ruthenium interstitial in amorphous Si3N4, defect charge +2, energetically preferred site of each cell, arithmetic mean over cells by DFT (r2SCAN) (remark: this method missed its lab check; a learned potential made the glass; the guest binds to a flaw of the glass in some cells) → dNN of Ru 2.07 Å
an extra Ru atom in amorphous TiO2, charge +4, mean over cells' lowest sites by DFT (r2SCAN) (remark: this method missed its lab check; a learned potential made the glass) → dNN of Ru 1.90 Å
ruthenium interstitial in amorphous AlN, defect charge +1, energetically preferred site of each cell, arithmetic mean over cells by DFT (r2SCAN) (remark: this method missed its lab check; a learned potential made the glass) → dNN of Ru 1.97 Å
interstitial Ru in fluorinated silica glass (SiOF) containing 7% F, defect charge +2, energetically preferred site of each cell, arithmetic mean over cells by DFT (r2SCAN) (remark: this method missed its lab check; the glass is a bond-switching model) → dNN of Ru 2.20 Å